Within PET-OMat-S (machine-learned potential), NiAg3Al3 (Cm) is found to have a G_Hill of 29.36 GPa and a polycrystalline Young's modulus (Hill) of 80.27 GPa. Within DFT (PBE), AgTaO3 (Cmcm) is found to have a G_Hill of 12.39 GPa, a polycrystalline Young's modulus (Hill) of 34.80 GPa, a Poisson's ratio (Hill) of 0.405, a polycrystalline longitudinal elastic wave velocity vl of 3.511 km s⁻¹ and a transverse acoustic velocity vT in polycrystalline form of 1.404 km s⁻¹.